| compound | symmetry | system | theory | remark | result |
|---|---|---|---|---|---|
| rhombohedral lithium metaniobate | #161 | Gd on the Li site | DFT-HSE06 | a further charge may be stable | highest stable charge 2 e; lowest stable charge 0.00 e |
| ordered Ga0.5Al0.5Sb | #115 | Fe on the Ga site, an ordered alloy | DFT-HSE06 | this method missed its lab check | highest stable charge 0.00 e; lowest stable charge -1 e |
| As2Se3 | C2/m | Be on As's site, on the 4i site with 6 Se neighbours at a mean 2.68 Å | DFT-HSE06 | this method missed its lab check | highest stable charge 1 e; lowest stable charge -1 e |
| 1T-HfS2 | P-3m1 | Ba on Hf's site | DD-RSH-CAM | - | highest stable charge 2 e |
| ordered Ga0.875Al0.125As | #216 | interstitial C atom, an ordered alloy | DD-RSH-CAM | a lower state may be missing; this method missed its lab check | highest stable charge 1 e |
| c-boron nitride | - | Rh on the B site | r2SCAN with HSE06 band edges | - | highest stable charge 2 e |
| ordered ZnSe0.25S0.75 | #215 | interstitial C atom, an ordered alloy | DD-RSH-CAM | a lower state may be missing; a charge may not be stable; this method missed its lab check | highest stable charge 4 e; lowest stable charge -2 e |
| ordered Mg0.5Zn0.5O | #26 | interstitial Cu atom, an ordered alloy | r2SCAN with HSE06 band edges | a lower state may be missing | highest stable charge 2 e; lowest stable charge 0.00 e |
| trigonal Te | P3121 | interstitial K | DD-RSH-CAM | a lower state may be missing; this method missed its lab check | highest stable charge 1 e; lowest stable charge 0.00 e |
| 2H-MoTe2 | P63/mmc | Li on Mo's site | DFT-HSE06 | - | highest stable charge 0.00 e |
| MgAl2O4 spinel | Fd-3m | Sc on Mg's site | DD-RSH-CAM | a further charge may be stable; this method missed its lab check | highest stable charge 1 e; lowest stable charge 0.00 e |
| luzonite Ga0.75Al0.25As | #215 | Mn on the Ga site, an ordered alloy | r2SCAN with HSE06 band edges | this method missed its lab check | highest stable charge 0.00 e; lowest stable charge -1 e |
| ScAl7N8 | Cm | interstitial Li, an ordered alloy | r2SCAN with HSE06 band edges | a lower state may be missing; a further charge may be stable | highest stable charge 1 e; lowest stable charge 0.00 e |
| zinc-blende aluminum monophosphide | #216 | Ag on the Al site | DD-RSH-CAM | - | highest stable charge 1 e; lowest stable charge -2 e |
| Al8SbAs7 | F-43m | Cd on Al's site, an ordered alloy, on the 16e site with 3 As + 1 Sb neighbours at a mean 2.49 Å | DD-RSH-CAM | a further charge may be stable; this method missed its lab check | highest stable charge 0.00 e; lowest stable charge -1 e |
| zinc-blende ZnS | - | interstitial Cr atom | r2SCAN with HSE06 band edges | a lower state may be missing; a further charge may be stable; a charge may not be stable | highest stable charge 3 e |
| YAl3N4 | Cm | Sr on Y's site, an ordered alloy | r2SCAN with HSE06 band edges | a further charge may be stable; this method missed its lab check | highest stable charge 1 e; lowest stable charge -1 e |
| Bi3SbTe6 | R-3m | P on Te's site, an ordered alloy, on the 6c site with 3 Bi neighbours at a mean 3.07 Å | DFT-HSE06 | this method missed its lab check | highest stable charge 0.00 e; lowest stable charge -1 e |
| cubic ceric oxide | - | Se on the O site | DFT-HSE06 | a further charge may be stable | highest stable charge 6 e; lowest stable charge 0.00 e |
| ordered In0.75Al0.25As | #215 | interstitial Ag atom, an ordered alloy | r2SCAN+rVV10 with HSE06 band edges | a lower state may be missing | highest stable charge 1 e; lowest stable charge 0.00 e |
| sphalerite-type cadmium(II) telluride | - | interstitial Mg atom | DFT-HSE06 | a further charge may be stable; a lower state may be missing; this method missed its lab check | highest stable charge 2 e; lowest stable charge 0.00 e |
| MgZn3Se4 | P-43m | Ir on Zn's site, an ordered alloy | DFT-HSE06 | a charge may not be stable | highest stable charge 2 e |
| rock-salt lead monoselenide | #225 | As on the Pb site | DD-RSH-CAM | this method missed its lab check | highest stable charge 1 e; lowest stable charge 0.00 e |
| hafnon (hafnium(IV) silicate) | - | N on the O site | r2SCAN with HSE06 band edges | a further charge may be stable; the carriers may be the host's own; a charge may not be stable; this method missed its lab check | highest stable charge 5 e |